Within r²SCAN+U, Ba2PuAmO6 [Immm, no. 71] is found to have an electric field gradient Vzz at Ba of 0.41 ×10²¹ V/m², an asymmetry parameter of the electric field gradient at Ba of 0.29, a magnitude of the Ba quadrupole coupling constant of 2.37 MHz and a highest nuclear quadrupole resonance frequency of barium of 1.20 MHz.